Computed values

According to DFT (r2SCAN), Th3Pt4 [No. 148] has a shear modulus of elasticity of 28 GPa and an elastic modulus of 79 GPa.

At the DFT (r2SCAN) level, rocksalt magnesium sulfide shows a bulk modulus of 80 GPa. Experimentally, it has a bulk modulus of 78.9 GPa.

According to DFT (r2SCAN), Ti2VPt5 [No. 123] has a magnetic moment of 0.00 Bohr magnetons per atom.

According to a learned potential, quasi-harmonic to first order, on a structure that the potential relaxed and DFT didn't, CuAlSnS4 [No. 74] has an average linear thermal expansion coefficient at room temperature (machine-learning potential) of 9.8 10⁻⁶/K, a mean linear thermal expansion coefficient from 300 to 1000 K predicted by a machine-learning potential of 10.7 10⁻⁶/K, a Grüneisen parameter γ at room temperature (MLIP) of 1.34, a thermal pressure coefficient at room temperature from a machine-learning potential of 2.62 MPa/K, a MLIP-predicted coefficient of thermal expansion α_a at room temperature of 9.4 10⁻⁶/K and a coefficient of thermal expansion in the b direction at room temperature calculated with a machine learning interatomic potential of 10.3 10⁻⁶/K.

According to DFT (r2SCAN), Ca2CuIn3 [No. 8] has a density of 5.48 g cm⁻³, a decomposition energy ΔE_d (compound minus competing phases) of 38 meV atom⁻¹, a cohesive energy of 3.00 eV per atom and a Fermi-level density of states of 0.41 per eV per atom.

At the DFT (r2SCAN) level, Rb2LiVS4 [No. 70] shows a magnetic moment of 0.00 Bohr magnetons per atom.

According to DFT (r2SCAN), B3 silver fluoride has a ΔH_f of -1.00 eV per atom. As measured, AgF (NaCl type, Fm-3m) has a formation enthalpy of -48.5 kcal/mol (298 K).

According to DFT (r2SCAN), NaBaAs(11-22) [No. 189] has a γ_surf of 0.60 J m-2.

According to DFT (r2SCAN), CaAu3Si(001) [No. 129] has a γ_surf of 0.91 J m-2.

According to r2SCAN+rVV10, YGa2(11-22) [No. 191] has a work function Φ of 4.08 eV.

At the r2SCAN+rVV10 level, KAg2Cl3 [P-3m1] shows a magnetic moment of 0.00 Bohr magnetons per atom.

At the DFT (r2SCAN) level, beta-potassium hexafluoroaluminate [No. 87] shows a ΔH_f of -3.44 eV per atom. In experiments on K3AlF6 (I41/a), the formation enthalpy is -795 kcal/mol (298 K).

At the hybrid DFT (HSE06) level, AgIn3Sb2Te2 [P-4m2] shows a calculated E_g^dir of 0.44 eV.

At the the RPA on formation and cohesion (on r2SCAN's orbitals) level, cementite-type triiron boride shows an E_coh (RPA) of 4.76 eV per atom and a ΔE_f^RPA of -0.195 eV per atom.

At the hybrid DFT (HSE06) level, Ra6Ca7H26 [No. 12] shows a calculated VBM–CBM gap of 3.46 eV.

At the r2SCAN+D4 level, BiScTe3 [No. 160] shows an average volume per atom of 32.5 Å³ per atom.

At the r2SCAN+U level, BaSm2CoO5 [No. 71] shows a bulk modulus of 136 GPa.

At the DFT (r2SCAN) level, Cs2PBr5(101) [No. 107] shows a γ_surf of 0.08 J m-2.

At the DFT (r2SCAN) level, MnCoAs(100) [No. 62] shows a γ_surf of 1.14 J m-2.

According to DFT (r2SCAN), fcc Hg [Fm-3m] has a calculated VBM–CBM gap of 0.00 eV. When Hg (solid, R-3m) is measured, the band gap is 0 eV (a metal, no gap).

According to DFT (r2SCAN), YMgCo2Ni2(013) [No. 44] has a γ_surf of 1.77 J m-2.

At the DFT (r2SCAN) level, YCu2P2 [P-3m1] shows a density of 5.49 g cm⁻³, a decomposition energy ΔE_d (compound minus competing phases) of -7 meV atom⁻¹, a cohesive energy of 4.57 eV per atom and a Fermi-level density of states of 0.46 per eV per atom.

At the diffusion Monte Carlo on cohesion (with LDA's fixed nodes) level, orthorhombic potassium magnesium chloride shows a DMC cohesive energy of 3.52 eV per atom.

According to DFT (r2SCAN), epsilon-tricopper antimonide [No. 59] has a density of 8.88 g cm⁻³, a decomposition energy ΔE_d (compound minus competing phases) of 101 meV atom⁻¹, a cohesive energy of 3.46 eV per atom and a Fermi-level density of states of 0.26 per eV per atom.